Calculated properties

Within r2SCAN meta-GGA, B hopping between interstitial positions in Ti2AlN (P63/mmc, no. 194) (highest saddle point for diffusion in the (001) plane, B coordinated by 3 Al and 2 Ti) is found to have a vibrational quantum of B for the lower of two modes orthogonal to the reaction coordinate (rigid host) of 60 meV and an energy ħω of the higher of the two B modes transverse to the diffusion path (frozen lattice) of 85 meV.
Within r2SCAN meta-GGA, B hopping between interstitial positions in RuO2 (P42/mnm, no. 136) (top of the minimum-energy path for diffusion along [001], 4 O in the first coordination shell of B) (remark: run without spin, though r2SCAN would give the crystal moments) is found to have a vibrational quantum of B for the lower of two modes orthogonal to the reaction coordinate (rigid host) of 93 meV and an energy ħω of the higher of the two B modes transverse to the diffusion path (frozen lattice) of 123 meV.
Interstitial B in Ru2Al3 (I4/mmm) (most stable site, B next to 2 Al and 4 Ru) was studied in r2SCAN meta-GGA, where its B LVM energy (lowest of 3 modes, fixed host) equals 72 meV, its B vibrational energy ħω (middle of three modes, frozen host lattice) equals 73 meV and its vibrational quantum hν of B in a rigid host (stiffest of three modes) equals 103 meV.